formula  symmetry  case  method  remark  result
SrPtH4  Immm, No. 71  -  r2SCAN  -  lattice parameter a 4.240 Å; b 4.933 Å; lattice constant c 7.074 Å
LaNiAgSi2  P4/nmm, No. 129  neutral Ni vacancy, 30-atom cell  N12  -  DOS within ~0.4 eV of EF 0.455 states/eV per atom
CdSe  R3m  neutral Se vacancy (site 1 of 3), 24-atom cell, Se-rich  r2SCAN-L  doubtful: it includes the strain energy of another functional's geometry  formation energy 2.74 eV
NiFe2Se4  C2/m  (001) surface, 10.4 Å film  PBEsol  -  total magnetic moment per atom 0.48 μB/atom
Ca2CdAsBi (100)  Cmc21, No. 36  6.7 Å film  HSE06  -  ⟨dNN⟩ 2.826 Å; extent of the slab's atomic coordinates along the surface normal 5.030 Å; shortest interatomic distance 2.622 Å
CsLi2Sb  Pmmn  -  HSE06  -  formation energy from the elements -0.66 eV atom⁻¹
Rb2HgO2  I4/mmm  Cd substituting for Hg, 1 in 9  HSE12  -  calculated largest Eg near the Fermi energy 3.994 eV; calculated energy separation between the highest filled and lowest empty states 3.994 eV
Cd8Te3Se4S  Cm  -  HSE06  -  formation energy from the elements -0.67 eV atom⁻¹